Simulation summary

Formula  Space group  Case  Functional  Remark  Suppression of the phonon thermal conductivity at 300 K [%]  Increase in inverse thermal conductivity at 300 K [m K/kW]
bixbyite indium(III) oxide  -  interstitial phosphorus atom (Pᵢ), 1×10²⁰ cm⁻³ of defects in the +5 charge state, neglecting phonon-carrier scattering  PBEsol (partly with r2SCAN force constants) + T-matrix and Boltzmann transport  the same calculation in r2SCAN missed its lab check on dopants that give free carriers; the defect's scattering is probably a little low; rough, as an atom is too loosely held to be harmonic  67  160
wurtzite InN  P63mc  Hf on In's site, charge +1, no free-carrier scattering, 1e20 defects/cm³, averaged over directions  r2SCAN + T-matrix and Boltzmann transport  this method missed its lab check on dopants that give free carriers; the defect's scattering is probably a little low  21  2.2
zinc-blende gallium phosphide  F-43m  chlorine replacing phosphorus (ClP), neutral charge state, relaxed off-site Cl, defect density 1e20 cm^-3  r2SCAN + T-matrix and Boltzmann transport  this method missed its lab check; rough, as an atom is too loosely held to be harmonic  77  32
monoclinic zirconium dioxide  P2₁/c  interstitial iron atom (Feᵢ), defect conc. 1E20/cm3, q = +3, 3 unpaired e⁻, directional avg., excl. free-carrier scattering  PBEsol (partly with r2SCAN force constants) + T-matrix and Boltzmann transport  the same calculation in r2SCAN missed its lab check on dopants that give free carriers; the defect's scattering is probably a little low; leaves out scattering by the defect's spin or reorientation; the host's anharmonic force constants fit less well than usual  19  22
4H-SiC  P63mc  Re on C's site, 4H polytype, quasi-cubic (k) C site, charge +1, 2 unpaired electrons, Re relaxed off the site, no free-carrier scattering, 1e20 defects/cm³, averaged over directions  PBEsol (partly with r2SCAN force constants) + T-matrix and Boltzmann transport  the same calculation in r2SCAN missed its lab check on dopants that give free carriers; the defect's scattering is probably a little low; leaves out scattering by the defect's spin or reorientation; from a small supercell, whose images affect the defect strongly  76  7.6
wurtzite zinc oxide  P6₃mc  molybdenum replacing zinc (MoZn), defect conc. 1E20/cm3, q = +2, 2 unpaired e⁻, directional avg., excl. free-carrier scattering  r2SCAN + T-matrix and Boltzmann transport  this method missed its lab check on dopants that give free carriers; the defect's scattering is probably a little low; leaves out scattering by the defect's spin or reorientation; rough, as an atom is too loosely held to be harmonic; its structure depends on the supercell's size  45  17
diamond-cubic Ge  Fd-3m  interstitial Fe, neutral, 2 unpaired electrons, 1e20 defects/cm³  r2SCAN + T-matrix and Boltzmann transport  this method missed its lab check; leaves out scattering by the defect's spin or reorientation; sensitive to a small gap between the defect's levels  30  7.0
sphalerite zinc selenide  -  germanium replacing zinc (GeZn), neutral, defect concentration 1 × 10²⁰ cm⁻³  PBEsol (partly with r2SCAN force constants) + T-matrix and Boltzmann transport  the same calculation in r2SCAN missed its lab check; from a small supercell, whose images affect the defect strongly  46  46